Relaxed structures from a DFT study of interstitial O near the interface of Al2O3 on 4H-SiC(0001)

They can include metastable forms and reference structures, such as a clean host or a free molecule. Learned potentials proposed many of the starting structures, and made any amorphous part.

A periodic cell (Al100C150H8O163Si150, charge -1, net moment 1 μB), relaxed in HSE06:
571
Lattice="10.6706 11.0892 0 -11.5242 11.0892 0 0.2194 0.2714 24.2736" pbc="T T T"
C -7.267 15.467 0.035
C -3.357 11.865 0.113
C -3.796 3.71 0.227
C -4.614 6.624 0.224
C 3.427 7.496 0.244
C 0.419 8.169 0.185
C -5.52 9.598 0.194
C 5.564 9.614 0.221
C 7.701 11.853 0.166
C -1.207 14.151 0.225
C -4.216 14.81 0.224
C 3.84 15.505 0.183
C -0.03 19.275 0.214
C 0.005 0.071 0.317
C 1.285 5.177 0.295
C -7.691 7.492 0.272
C -2.434 8.877 0.256
C -8.551 10.425 0.301
C 2.557 10.454 0.266
C -0.387 11.157 0.29
C -6.384 12.563 0.293
C 4.722 12.581 0.33
C -9.392 13.231 0.307
C -5.054 17.746 0.25
C -2.877 19.988 0.288
C -0.825 2.938 0.371
C -1.642 5.91 0.413
C 1.772 13.407 0.372
C 0.844 16.31 0.37
C -2.085 17.048 0.437
Si 4.715 6.132 0.711
Si 2.615 3.898 0.801
Si -6.372 6.169 0.762
Si 1.702 6.969 0.832
Si -4.218 8.373 0.799
Si 6.864 8.383 0.827
Si -5.057 11.335 0.79
Si 6.018 11.325 0.843
Si -2.932 13.59 0.792
Si -5.949 14.33 0.774
Si -3.382 5.41 0.913
Si -7.192 9.178 0.907
Si 3.895 9.181 0.904
Si 0.852 9.866 0.877
Si -2.116 10.657 0.854
Si 8.95 10.652 0.891
Si 0.017 12.908 0.887
Si 8.094 13.541 0.899
Si 5.156 14.333 0.853
Si -3.817 16.515 0.907
Si 1.26 18.084 0.877
Si 0.447 20.927 0.936
Si -1.189 7.662 0.98
Si -8.075 12.12 0.974
Si 3.036 12.136 0.985
Si 2.192 15.125 1.003
Si -1.64 18.765 1.002
Si 0.534 1.754 1.059
Si -0.358 4.707 1.061
Si -0.837 15.808 1.057
C 2.597 3.97 2.736
C -6.373 6.205 2.706
C 4.716 6.187 2.671
C 1.74 6.935 2.744
C -4.202 8.414 2.717
C 6.888 8.419 2.737
C -5.067 11.365 2.716
C -2.934 13.588 2.726
C -5.942 14.333 2.711
C -3.375 5.445 2.796
C -1.227 7.674 2.834
C -7.22 9.179 2.783
C 3.87 9.18 2.777
C -10.209 9.898 2.808
C 0.898 9.895 2.768
C -2.087 10.645 2.753
C 9.004 10.65 2.782
C 6.019 11.365 2.755
C -8.059 12.109 2.832
C 3.029 12.122 2.83
C 0.052 12.871 2.78
C 8.137 13.58 2.792
C 5.158 14.336 2.76
C 2.176 15.095 2.85
C -3.807 16.538 2.793
C 1.308 18.037 2.783
C 0.462 1.759 2.886
C -0.386 4.704 2.882
C -0.819 15.811 2.889
C -1.662 18.773 2.857
Si 5.163 7.91 3.348
Si -4.65 13.101 3.347
Si -2.115 4.212 3.447
Si -5.095 4.975 3.393
Si 3.032 5.7 3.356
Si 0.057 6.454 3.449
Si -2.949 7.181 3.408
Si -5.923 7.926 3.362
Si -8.918 8.664 3.425
Si 2.172 8.658 3.399
Si -0.812 9.416 3.409
Si -3.794 10.143 3.372
Si 7.293 10.137 3.4
Si -6.76 10.889 3.413
Si 4.321 10.882 3.423
Si 1.313 11.621 3.415
Si -1.669 12.371 3.392
Si 9.411 12.361 3.45
Si 6.43 13.093 3.405
Si -7.629 13.852 3.397
Si 3.467 13.856 3.438
Si -2.543 15.301 3.432
Si -5.526 16.053 3.365
Si 2.609 16.828 3.419
Si -3.383 18.267 3.417
Si -1.248 20.503 3.443
Si 0.925 3.488 3.463
Si -9.759 11.612 3.461
Si 0.47 14.58 3.462
Si -0.381 17.546 3.468
C 0.914 3.494 5.336
C -2.095 4.227 5.327
C 3.035 5.709 5.27
C 0.052 6.451 5.323
C -2.946 7.192 5.298
C -5.925 7.93 5.272
C 5.165 7.919 5.263
C 2.179 8.66 5.291
C -0.806 9.418 5.295
C -3.794 10.145 5.274
C 7.298 10.143 5.294
C -6.772 10.886 5.301
C 4.314 10.883 5.306
C -9.766 11.618 5.333
C 1.325 11.622 5.301
C -1.66 12.372 5.291
C 9.425 12.369 5.33
C -4.651 13.103 5.264
C 6.436 13.101 5.3
C -7.63 13.85 5.296
C 3.465 13.848 5.319
C 0.479 14.582 5.335
C -2.523 15.317 5.318
C -5.512 16.063 5.272
C 5.585 16.068 5.292
C 2.612 16.815 5.312
C -0.374 17.547 5.341
C -3.374 18.28 5.306
C 1.757 19.758 5.314
C -1.237 20.511 5.323
Si 0.475 1.766 5.943
Si 2.624 3.994 5.933
Si -0.378 4.725 5.944
Si -3.376 5.471 5.928
Si 4.739 6.199 5.911
Si 1.764 6.936 5.926
Si -1.236 7.692 5.92
Si -4.225 8.427 5.919
Si 6.866 8.417 5.92
Si -7.199 9.164 5.926
Si 3.889 9.152 5.915
Si 0.904 9.894 5.92
Si -2.091 10.647 5.911
Si 8.999 10.643 5.941
Si -5.069 11.379 5.911
Si 6.019 11.373 5.927
Si -8.052 12.123 5.926
Si 3.033 12.118 5.926
Si 0.048 12.854 5.93
Si -2.953 13.594 5.921
Si 8.138 13.596 5.945
Si -5.921 14.342 5.911
Si 5.172 14.346 5.931
Si 2.186 15.086 5.941
Si -0.81 15.817 5.943
Si -3.806 16.555 5.921
Si 4.319 17.306 5.931
Si -1.667 18.781 5.938
Si 0.476 20.985 5.946
Si 1.334 18.038 5.953
C 0.477 1.769 7.818
C 2.625 3.994 7.818
C -0.378 4.727 7.822
C -3.363 5.48 7.807
C 4.747 6.203 7.81
C 1.763 6.934 7.811
C -1.231 7.697 7.795
C -4.226 8.431 7.809
C 6.87 8.423 7.807
C -7.203 9.169 7.817
C 3.889 9.158 7.807
C 0.913 9.892 7.802
C -2.087 10.65 7.793
C 9.003 10.649 7.816
C -5.076 11.378 7.798
C 6.016 11.374 7.806
C -8.055 12.128 7.806
C 3.039 12.124 7.806
C 0.061 12.857 7.81
C -2.948 13.599 7.809
C 8.138 13.602 7.826
C -5.909 14.35 7.804
C 5.181 14.354 7.813
C 2.192 15.086 7.824
C -0.801 15.824 7.821
C -3.789 16.567 7.803
C 4.323 17.309 7.821
C 1.338 18.035 7.835
C -1.659 18.789 7.811
C 0.481 20.983 7.821
Si -0.817 2.996 8.436
Si -1.656 5.98 8.439
Si 3.467 7.433 8.447
Si 0.479 8.165 8.436
Si -2.516 8.926 8.432
Si -8.483 10.405 8.448
Si 2.615 10.401 8.441
Si -0.369 11.123 8.418
Si -3.381 11.869 8.433
Si 7.71 11.871 8.448
Si -6.342 12.626 8.43
Si 4.75 12.623 8.427
Si -9.333 13.361 8.438
Si 1.771 13.359 8.447
Si -1.23 14.09 8.417
Si 3.901 15.582 8.448
Si -2.085 17.07 8.444
Si -2.949 20.012 8.446
Si -0.802 22.215 8.437
Si 1.337 5.213 8.454
Si -4.636 6.706 8.46
Si 5.593 9.648 8.454
Si -5.501 9.66 8.469
Si -4.209 14.859 8.458
Si 6.881 14.863 8.464
Si -7.19 15.566 8.462
Si 0.91 16.312 8.463
Si -5.067 17.786 8.455
Si 3.043 18.541 8.467
Si 0.05 19.259 8.46
C -0.833 2.986 10.31
C -1.636 6.003 10.306
C -4.624 6.703 10.346
C 3.459 7.43 10.341
C 0.49 8.156 10.327
C -2.517 8.938 10.308
C 8.576 8.939 10.322
C -8.488 10.421 10.339
C 2.619 10.417 10.342
C -0.357 11.114 10.295
C -3.397 11.869 10.326
C 7.69 11.87 10.338
C -6.347 12.639 10.297
C 4.755 12.639 10.294
C -9.337 13.369 10.332
C -1.223 14.087 10.287
C 3.905 15.58 10.339
C -2.058 17.097 10.313
C -5.057 17.787 10.341
C -0.797 22.207 10.314
C 1.336 5.198 10.353
C 5.584 9.644 10.351
C -5.51 9.656 10.381
C 1.784 13.367 10.359
C -4.182 14.886 10.368
C 6.89 14.891 10.376
C -7.185 15.555 10.374
C 0.918 16.302 10.366
C 3.04 18.546 10.365
C 0.065 19.253 10.352
Si -2.93 13.595 10.849
Si 0.47 1.765 10.89
Si -0.401 4.725 10.927
Si 3.879 9.151 10.945
Si 0.918 9.875 10.927
Si -2.085 10.656 10.894
Si 9.001 10.662 10.912
Si -8.048 12.155 10.92
Si 0.057 12.849 10.874
Si 8.121 13.596 10.899
Si 5.192 14.353 10.936
Si -0.819 15.828 10.926
Si 4.342 17.312 10.947
Si 0.485 20.978 10.946
Si 2.621 3.985 10.965
Si -3.3 5.543 11.034
Si 4.766 6.207 10.953
Si 1.757 6.911 10.957
Si -1.231 7.725 10.951
Si -4.214 8.425 10.996
Si 6.875 8.421 10.99
Si -7.223 9.187 10.995
Si -5.123 11.391 10.988
Si 5.976 11.372 10.971
Si 3.075 12.145 10.955
Si -5.872 14.333 10.991
Si 2.208 15.094 10.959
Si -3.726 16.638 11.039
Si 1.342 18.018 10.983
Si -1.656 18.821 10.968
H 0.482 1.735 12.367
H 4.731 6.206 12.443
H 0.053 12.805 12.351
H 4.313 17.28 12.44
O -0.505 4.672 12.506
O -1.964 10.746 12.524
O 9.1 10.775 12.544
O -2.931 13.511 12.507
O -0.9 15.798 12.512
O 2.666 3.97 12.647
O 1.837 6.87 12.618
O -1.325 7.914 12.602
O -4.157 8.282 12.59
O 6.918 8.321 12.588
O 3.749 9.232 12.599
O -7.387 9.313 12.643
O 0.911 9.681 12.569
O 5.75 11.389 12.59
O -5.342 11.47 12.611
O -8.001 12.232 12.574
O 3.225 12.218 12.626
O 7.995 13.553 12.555
O -5.75 14.227 12.624
O 5.167 14.277 12.602
O 2.361 15.119 12.637
O 1.454 17.989 12.645
O -1.748 19.028 12.618
O 0.464 20.798 12.589
O -3.053 5.703 12.665
O -3.501 16.858 12.656
Al 4.274 10.807 13.464
Al -3.379 18.584 13.54
Al -1.765 4.202 13.635
Al -2.938 7.473 13.56
Al -6.843 11.023 13.59
Al -4.426 13.505 13.595
Al 3.543 13.97 13.603
Al 2.041 8.487 13.651
Al -0.868 9.476 13.664
Al -1.862 12.19 13.689
Al 9.133 12.199 13.741
Al -2.039 15.257 13.708
Al 1.684 19.695 13.663
Al -1.318 20.604 13.692
Al 6.478 13.522 13.776
Al -8.053 13.728 13.794
Al 2.519 5.407 13.936
Al 2.193 16.598 13.917
O -1.101 13.762 14.146
O -0.832 2.696 14.162
O -0.51 11.185 14.345
O 10.495 11.216 14.412
O -3.496 12.152 14.517
O -3.659 14.876 14.532
O -3.364 3.843 14.588
O -2.352 8.97 14.592
O 2.772 10.179 14.582
O -8.338 10.267 14.645
O 7.532 12.166 14.588
O -6.78 12.734 14.62
O -2.787 20.055 14.606
O 2.905 7.083 14.705
O -9.525 12.914 14.713
O 4.746 13.079 14.653
O 3.538 15.529 14.731
O 2.509 18.27 14.73
O 3.794 4.277 14.758
O 0.517 8.793 14.75
Al 1.196 11.145 14.816
O 1.742 12.878 14.762
O 0.124 20.05 14.82
Al -10.012 11.083 14.923
O 0.892 15.736 14.934
O 1.201 4.611 14.966
O -1.343 5.331 15.009
Al 0.4 13.979 15.015
Al 0.626 2.885 15.077
O -5.834 10.374 15.113
O 5.203 10.485 15.128
O -1.713 16.383 15.104
O -3.456 6.896 15.239
O -3.856 17.972 15.21
Al -3.119 5.208 15.721
Al -4.367 11.222 15.696
Al -3.62 16.277 15.659
Al 6.728 11.213 15.773
Al 0.104 5.572 15.996
Al -0.219 16.674 15.964
Al -7.191 9.661 16.073
Al 3.885 9.651 16.066
Al -2.936 8.475 16.196
Al -3.319 19.515 16.218
Al -6.74 12.535 16.337
Al 4.392 12.526 16.273
Al -7.081 15.514 16.384
Al 4.052 15.539 16.419
Al 2.869 7.199 16.464
O -5.271 15.535 16.491
Al 2.447 18.332 16.494
O 0.998 6.959 16.593
Al 0.42 8.677 16.573
O 0.684 10.766 16.553
O -0.355 13.548 16.601
O 0.595 18.076 16.601
O -0.067 2.47 16.686
O -10.419 10.867 16.703
O -5.03 12.602 16.705
Al 0.017 19.82 16.657
O 4.571 8.04 16.816
O 2.367 8.933 16.844
O 5.846 15.526 16.784
O -6.55 8.052 16.865
O -8.745 8.982 16.874
O -3.686 10.11 16.883
O 7.397 10.051 16.899
O 6.059 12.54 16.896
O 3.536 11.166 17.007
O -1.365 8.538 17.104
O -7.454 11.134 17.096
O 3.677 13.916 17.144
O -1.764 19.661 17.112
O 3.279 5.588 17.243
O -7.4 13.933 17.204
O -2.153 5.157 17.292
O -2.793 16.019 17.32
O 2.838 16.673 17.252
Al -4.4 14.17 17.41
Al -0.09 12.089 17.526
O -0.093 15.891 17.611
O 0.368 4.82 17.657
O -3.811 7.575 17.704
Al 6.499 14.104 17.727
Al -1.403 14.653 17.662
O -4.203 18.545 17.691
Al 0.35 1.139 17.799
Al 1.979 10.516 17.82
O -2.789 13.535 17.801
Al -0.945 3.631 17.852
Al -9.039 10.592 17.861
O -2.488 2.758 18.212
Al 5.663 7.794 18.207
Al -2.466 6.576 18.295
Al -5.472 7.865 18.253
Al 1.912 5.241 18.423
O -9.48 12.301 18.446
O 1.487 12.255 18.357
Al 1.466 16.307 18.405
Al -3.04 17.413 18.414
O -1.271 11.226 18.534
O 0.617 9.127 18.562
O 9.707 11.309 18.595
Al 2.914 13.256 18.592
Al -3.972 10.374 18.659
Al 7.157 10.37 18.681
Al -8.107 13.376 18.736
O 0.143 20.13 18.652
Al -1.163 9.174 18.898
O 5.58 9.519 18.886
Al -1.638 20.048 18.925
O -5.539 9.57 18.954
O -4.986 14.577 19.006
O 2.437 3.695 19.217
O -0.855 13.758 19.2
O 1.97 14.69 19.186
O -0.259 2.605 19.26
Al -2.283 12.548 19.302
O -1.782 18.237 19.346
O -1.299 7.342 19.372
O -8.382 10.07 19.385
O 2.653 10.136 19.377
Al 8.788 12.603 19.443
O 5.743 14.588 19.368
O -5.77 6.525 19.529
O 5.395 6.474 19.514
O -4.047 11.978 19.474
O 6.965 11.964 19.536
O 4.212 12.286 19.471
O 1.762 6.618 19.606
O 8.221 9.341 19.605
O -2.835 9.446 19.596
O -6.799 12.398 19.603
O -3.048 5.644 19.68
Al 4.314 10.438 19.716
O 1.283 17.54 19.683
Al 1.858 8.487 19.754
Al -6.784 10.578 19.778
Al -4.67 5.172 19.935
O -3.506 16.575 19.866
Al 1.368 19.584 19.852
Al 0.618 13.949 20.098
Al -5.209 16.035 20.093
Al -5.346 13.333 20.223
Al 1.242 2.944 20.379
Al 5.524 13.141 20.428
O 3.551 8.345 20.486
O -7.733 8.176 20.627
Al -1.795 6.415 20.826
O 0.6 4.505 20.942
O -6.361 14.771 20.921
Al -2.143 17.359 20.918
Al 4.517 7.049 20.996
O -0.811 9.71 21.031
O 1.107 12.474 21.042
O -1.336 20.748 21.047
Al -6.709 6.935 21.092
O -10.281 12.377 21.105
O -1.876 12.25 21.152
O 9.09 12.227 21.236
O 0.29 15.262 21.204
Al 1.575 5.994 21.341
Al 8.48 9.232 21.413
Al -2.566 9.28 21.392
Al 1.069 16.922 21.411
O 1.433 8.841 21.513
O -6.615 10.339 21.526
O 4.514 10.444 21.491
Al 10.586 11.332 21.501
Al -0.357 11.399 21.499
O 0.922 20.18 21.544
O 3.405 5.779 21.573
O 3.982 13.666 21.598
O 2.983 16.582 21.62
O -2.897 7.52 21.651
O -4.216 13.489 21.74
O -0.515 17.927 21.7
O 2.745 2.99 21.848
O -4.7 5.18 21.775
O -0.212 6.799 21.755
O 5.81 7.986 21.843
O 6.742 13.462 21.814
O -3.164 18.561 21.75
O -2.034 4.9 21.919
O -5.415 7.898 21.903
O -4.921 16.414 21.927
Al 3.037 9.367 22.025
O -3.841 10.412 21.953
O 7.238 10.403 21.99
O -2.229 15.793 22.03
Al -8.11 9.398 22.092
Al 2.579 12.544 22.12
Al -7.512 15.275 22.198
Al -3.245 12.082 22.346
Al -0.337 4.708 22.422
Al 7.772 12.073 22.422
Al -3.475 3.994 22.516
Al -0.046 8.527 22.497
Al -5.345 9.622 22.5
Al 5.729 9.651 22.532
Al -3.847 15.111 22.533
Al -0.476 19.596 22.493
Al -4.225 6.815 22.554
Al 3.506 15.167 22.612
Al -4.576 17.984 22.606
Al -9.391 12.647 22.727
Al -0.662 15.295 22.736
O 2.692 10.955 23.036
O 1.215 5.361 23.149
O -7.628 8.052 23.146
O 3.625 8.158 23.127
O -1.76 9.145 23.136
O -8.486 10.956 23.122
O 0.456 0.525 23.218
O -0.059 11.449 23.154
O 2.183 13.897 23.197
O 0.791 16.363 23.233
O -2.181 20.333 23.181
O -0.564 3.173 23.251
H -6.254 12.803 23.472
H 4.93 12.845 23.509
H -1.432 6.302 23.603
H -1.805 17.363 23.622
